Simulation summary

Q: What does PBEsol ΔSCF on r²SCAN+rVV10 geometries give for a C atom (in CH3; bonded to 3 H, and to 3 W of the surface) of the adsorbed product of the step InMe3 → InMe2* + Me* on clean (110) surface of tungsten (coverage 0.88 per nm²) (remark: its lab check passed, but had no case like this; the product may have lower forms)?
A: The C 1s binding energy (referenced to the Fermi level, calibrated to one measured line) is 284.56 eV.

Q: What does PW6B95-D3(BJ)//ωB97X-D3(BJ) give for the bimolecular gas-phase abstraction step SiH3 + WOF4 → SiH3F + WOF3 (remark: the same calculation in ωB97M-V missed its lab check on activation energies; a lower saddle may exist; strong spin-orbit coupling is left out)?
A: The activation enthalpy at 298 K relative to the separated reactants on the doublet surface is 9.6 kJ/mol.

Task: estimate the r2SCAN meta-GGA result for the recoil ejection of Cl from the surface of chlorinated HfO2(-111) (monoclinic) with 2.3 terminal Cl and 6.9 bridging Cl per square nanometre (kick 50° from the outward normal at a random open azimuth to the Cl atom, which has 1 Cl-Hf bond to the surface and is outermost, 1.31 nm² cell at 0 K).
Answer: pre-kick Cl-Hf surface-attachment bond length 2.42 Å, net Bader charge of the kicked chlorine atom prior to recoil -0.66 e and mean Bader charge ⟨q_Hf⟩ of its bonding partners before the recoil 2.57 e

Q: What does r2SCAN meta-GGA give for N diffusion along the Σ3 (110) twist grain boundary in bcc Mo (remark: this method missed its lab check)?
A: The N interstitial migration barrier along [1-12] is 1.66 eV and the N interstitial migration barrier along [1-1-1] is 1.69 eV.

Task: estimate the r2SCAN meta-GGA result for an O atom (bonded to 3 Zn; 3.30 Å from the defect) at an O vacancy holding two H (charge +2; as one H on metal and a hydroxyl; the missing O was bonded to 1 Ga and 2 Zn; nearest metals Ga at 1.7 Å, Zn at 2.1 Å, Zn at 2.1 Å, Zn at 2.9 Å and Zn at 3.8 Å) in a-Ga-Zn-O (cation ratio Ga:Zn = 1:1) (remark: not checked against measurements; a learned potential made the glass; without the cell's charged background, about 0.2 eV higher per unit of positive charge; with the core hole its sign may differ).
Answer: initial-state ΔBE(O 1s) vs. the O mean in the defect-free film -0.49 eV and O 1s BE shift (initial state only, same atom, defective minus pristine) 0.07 eV

Q: What does RPBE//rev-vdW-DF2 give for CH3CCHCCH2* dissociation to CH2CCHCCH2* + H* over Al-precovered, Al-terminated RuAl(100) (7.4 adatoms/nm²) (1.07 nm² cell) (remark: not checked against measurements)?
A: The ΔEr (each adsorbed species calculated separately) is 0.38 eV.

Q: What does r²SCAN+rVV10 with HSE06 band edges give for the Ta interstitial in GaAlSb2 [P-4m2] (an ordered alloy, in the growth that favours it most, with chemical potentials relative to the elements of -0.41 eV for Ta) (remark: a lower state may be missing; the defect may not keep this charge in a larger cell; not checked against measurements)?
A: The energy of formation for net charge -2 with the electron chemical potential at the VBM is 7.02 eV.

Q: What does r²SCAN on r²SCAN+rVV10 geometries give for a surface S atom (bonded to 2 H; accepting an H bond from S, donating an H bond to S; 2.2 Å above the adsorbate-free surface's top heavy atom) beside reacted HBr (split into Br (on Zn) and H (on S)) on zinc-blende ZnS(110) with one H2S per outermost Zn, two thirds intact and one third as SH + H (coverage 0.82 per nm²) (remark: the surface is metastable, as it has a lower form; other products may be lower)?
A: The Bader charge on S in the ground state is -0.05 e and the q_Bader(S) with the core hole (hole charge included) is -0.05 e.